Within HSE06, the Zr-Rh-Pd-Pt compound ZrRhPdPt [Pmmm] is found to have a mean density of states in a window of roughly ±0.2 eV centred on EF of 0.572 states/eV per atom, a mean magnitude of the group velocity on the Fermi surface of 4.266 10⁵ m/s, a Hill shear modulus of 103.4 GPa, a modulus of elasticity (Hill average) of 268.4 GPa, a Poisson's ratio (Hill) of 0.298 and an aggregate compressional wave velocity VP of 5.219 km s⁻¹.
RhIn2 [Cmc21] (+1.5% uniaxial strain along [001]) was studied in PBEsol, where its mean density of states in a window of roughly ±0.2 eV centred on EF equals 0.411 states/eV per atom, its strain energy equals 0.810 meV per atom and its uniaxial tensile stress (negative in compression) equals 0.773 GPa.
WC-type molybdenum monophosphide (+2.4% uniaxial deformation along [1-100], cell otherwise fixed) was studied in HSE06, where its mean density of states in a window of roughly ±0.2 eV centred on EF equals 0.309 states/eV per atom, its mean magnitude of the group velocity on the Fermi surface equals 7.469 10⁵ m/s, its strain energy equals 9.842 meV per atom and its uniaxial tensile stress (negative in compression) equals 9.078 GPa.
Within r2SCAN, hafnium zirconium arsenide (Hf2Zr2As) [P-3m1] is found to have a mean density of states in a window of roughly ±0.2 eV centred on EF of 0.781 states/eV per atom.
Measurements on unstrained MnGaGe (Cu2Sb type, P4/nmm) find an ordered moment of 1.66 μB (for Mn, M(I) site). Within HISS, manganese gallium germanide (MnGaGe) [P4/nmm] (under biaxial strain of -2.4% in the (100) plane) is found to have a mean density of states in a window of roughly ±0.2 eV centred on EF of 0.215 states/eV per atom, a spin polarization near the Fermi level of 0.19 % and a highest spin magnetic moment among all atomic sites of 4.099 Bohr magnetons.
B2GaO6Sr [R-3] (under biaxial strain of +1% in the (0001) plane) was studied in optB88-vdW, where its mean density of states in a window of roughly ±0.2 eV centred on EF equals 0.757 states/eV per atom.
ZrRh2Au [P4/mmm] (on the lattice of ZrRh2Cu) was studied in PBEsol, where its mean density of states in a window of roughly ±0.2 eV centred on EF equals 0.710 states/eV per atom and its mean magnitude of the group velocity on the Fermi surface equals 3.591 10⁵ m/s.
the La-Ni-Zn compound La2NiZn [R3m] was studied in PBEsol, where its mean density of states in a window of roughly ±0.2 eV centred on EF equals 0.897 states/eV per atom, its mean magnitude of the group velocity on the Fermi surface equals 2.641 10⁵ m/s, its Hill shear modulus equals 12.48 GPa, its modulus of elasticity (Hill average) equals 32.86 GPa, its C11 equals 76.06 GPa and its C12 equals 54.23 GPa.